short-circuited capacitor of tetragonal P4mm PbZr0.5Ti0.5O3(001) with Ir-terminated IrAl(001) electrodes, 17 cation planes thick, ending in PbO, ordered alloy, CsCl-type IrAl strained to fit the film, abrupt single-domain model, planes counted from the interface that the polarization points away from by r²SCAN+rVV10 (remark: not checked against measurements; the electrode is strained by up to 5.7%) -> layer-resolved density of states at E_F for cation layer 13 1.3e-05 per eV per cation, layer-resolved density of states at E_F for cation layer 14 0.00059 per eV per cation, layer-resolved density of states at E_F for cation layer 15 0.00076 per eV per cation, layer-resolved density of states at E_F for cation layer 16 0.013 per eV per cation, layer-resolved density of states at E_F for cation layer 17 0.044 per eV per cation
a shorted capacitor of tetragonal (P4mm) BaTiO3 (001) on SrO-ended SrRuO3(001) and under Al(001), 17 cation planes thick, ending in TiO2, cubic perovskite SrRuO3 and fcc Al strained to fit the film, abrupt single-domain model, polarized away from the top interface, planes counted from the interface that the polarization points away from by r²SCAN+rVV10 (remark: not checked against measurements; an electrode reconstructed) -> layer-resolved density of states at E_F for cation layer 13 0.011 per eV per cation, layer-resolved density of states at E_F for cation layer 14 0.00012 per eV per cation, layer-resolved density of states at E_F for cation layer 15 0.0069 per eV per cation, layer-resolved density of states at E_F for cation layer 16 0.0014 per eV per cation, layer-resolved density of states at E_F for cation layer 17 0.076 per eV per cation